DFT results

When a neutral Mo-on-Ni antisite (next to 12 Ni) in MoNi7 (Fm-3m) (32-atom cell) is calculated with r2SCAN, the density of states within about 0.4 eV of the Fermi energy is 1.068 states/eV per atom, the electron spin polarization in an energy window around E_F is -11.57 % and the largest on-site spin moment is 0.767 Bohr magnetons. We ran PBEsol on nickel on the iridium site in TiIrCuAl (F-43m, no. 216) (1-in-8 replacement) and found that its density of states within about 0.4 eV of the Fermi energy is 0.618 states/eV per atom. We ran PBEsol on TiFePt₂ (P4/mmm, no. 123) (remark: doubtful) and found that its density of states within about 0.4 eV of the Fermi energy is 0.554 states/eV per atom, its electron spin polarization in an energy window around E_F is -73.42 % and its largest on-site spin moment is 2.281 Bohr magnetons. We ran HSE06 on HfSc₂Pt₂Ag₃ (Amm2, no. 38) and found that its density of states within about 0.4 eV of the Fermi energy is 0.440 states/eV per atom, its modulus of rigidity (Hill average) is 49.13 GPa, its Young's modulus (Voigt–Reuss–Hill average) is 128.1 GPa, its frequency of the highest optical mode at Γ in the computed cell is 240.4 1/cm, its mixing enthalpy with respect to P-62m Sc₃Pt₂Ag₃ and P-62m Hf₃Pt₂Ag₃ is -5.174 meV atom⁻¹ and its Voigt-Reuss-Hill Poisson ratio ν_VRH is 0.303. When a neutral niobium vacancy defect in Hf₃NbCN₂ (Imm2, no. 44) (supercell of 35 atoms) is calculated with r2SCAN, the density of states within about 0.4 eV of the Fermi energy is 0.446 states/eV per atom. When vanadium on the tantalum site (site 2 of 4) in Ta₄WC₂N₃ (P3m1, no. 156) (1-in-16 replacement) is calculated with r2SCAN, the density of states within about 0.4 eV of the Fermi energy is 0.289 states/eV per atom. We ran r2SCAN+SOC on molybdenum on the titanium site in TiNi₄Cu (F-43m, no. 216) (1-in-4 replacement) and found that its density of states within about 0.4 eV of the Fermi energy is 0.737 states/eV per atom. When niobium on the uranium site in UPd₂Ga (Pnma, no. 62) (Nb doping level: 12.5%) is calculated with PBEsol, the density of states within about 0.4 eV of the Fermi energy is 1.676 states/eV per atom, the electron spin polarization in an energy window around E_F is 63.42 %, the net spin magnetic moment per cell is 14.97 Bohr magnetons and the largest on-site spin moment is 1.958 Bohr magnetons. When Zr substituting for Mo in TaMoN (P4/nmm) (1 in 8) is calculated with WC, the density of states within about 0.4 eV of the Fermi energy is 0.340 states/eV per atom. We ran PBEsol on a neutral B interstitial in MgZrPd (P31m) (27-atom cell) (remark: doubtful: the average over energy may be far from the value at the Fermi level itself, and can even change the other way) and found that its density of states within about 0.4 eV of the Fermi energy is 0.800 states/eV per atom. We ran r2SCAN on a neutral palladium vacancy defect in PdGeTe (P2₁3, no. 198) (supercell of 24 atoms) and found that its density of states within about 0.4 eV of the Fermi energy is 0.326 states/eV per atom. When CoAg (R-3m, no. 166) is calculated with HSE06 (remark: doubtful: the cells may be in different spin or electronic states, so their differences needn't come from the stated change), the density of states within about 0.4 eV of the Fermi energy is 0.479 states/eV per atom and the electron spin polarization in an energy window around E_F is -52.15 %. When chlorine on the selenium site (3-fold site) in Chevrel-phase SrMo₆Se₈ (1-in-16 replacement) is calculated with LDA, the density of states within about 0.4 eV of the Fermi energy is 0.379 states/eV per atom. We ran LDA on cobalt on the nickel site in hexagonal Ni₃N (1-in-18 replacement) and found that its density of states within about 0.4 eV of the Fermi energy is 0.796 states/eV per atom. We ran r2SCAN-L on hafnium on the titanium site in MAX-phase Ti₂GaC (1-in-16 replacement) and found that its density of states within about 0.4 eV of the Fermi energy is 0.383 states/eV per atom. We ran r2SCAN on Ni₃GaC (R-3m, no. 166) and found that its density of states within about 0.4 eV of the Fermi energy is 0.476 states/eV per atom.